Simulation summary

Ag3SI [R3, No. 146], Te_I center, 1 in 9 by r²SCAN → cell length a 6.902 Å, c lattice constant 8.564 Å, mean dopant-site bond length (CN = 6) 2.915 Å, ΔV_atom/V_atom -0.289 %
V3Mo [Fm-3m], Ti substituting for Mo, 1 in 8 by r²SCAN → cell length a 6.046 Å, mean dopant-site bond length (CN = 8) 2.647 Å, ΔV_atom/V_atom 0.321 %